tetragonal BaMn2Sn2 (I4/mmm), [100], [001] shear strain component = +2.25% by HSE → lowest zone-centre optic mode frequency (negative when imaginary) 36.81 cm^-1
cubic Ca3MgSe4 (Pm-3m) by LDA → me* 0.17 m₀
ZnAlAsS (R3m), -3.6% biaxial strain in the (0001) plane, other dimensions held by LC-ωPBE → calculated direct band gap 7.130 eV
monoclinic InAl2GaAs2Sb2 (Pm), (010) in-plane biaxial strain of -1.5% by r²SCAN (remark: without LO-TO splitting) → highest optical phonon frequency at Γ 368 cm^-1
AgGaP2Se5S (P1) by BEEF-vdW → volume per atom 25.8 Å3/atom
trigonal Cd3Zn3S2Se4 (P3m1), +1.6% [1-100] uniaxial strain, lateral dimensions fixed by PET-OMat-S (machine-learned potential) → E_strained − E_unstrained 1.543 meV per atom, uniaxial stress (tension positive) 1.189 GPa
tetragonal Al5PSb4 (I-4), (001) in-plane biaxial strain of -1.2% by GGA-PBEsol → E_strained − E_unstrained 2.246 meV per atom, average in-plane stress (σxx + σyy)/2 (tensile > 0) -1.091 GPa
Pb2Sb2O4BrCl (Amm2), +1.6% uniaxial strain along [001], other dimensions held by r²SCAN (remark: without LO-TO splitting) → highest optical phonon frequency at Γ 569 cm^-1
BaCa2S3 (Immm) by PET-OMAD-S (machine-learned potential) → volume per atom 26.5 Å3/atom
LiBiF6 (P312) by GGA-PBEsol → ΔEf -2.17 eV per atom
monoclinic MgCu2SiSe3Te (Cm) by r²SCAN → volume per atom 23.3 Å3/atom
TiO2 (Pna21), -1% uniaxial strain along [010] by GFN1-xTB (tight binding) → E_strained − E_unstrained 0.215 meV per atom, uniaxial stress (tension positive) -0.317 GPa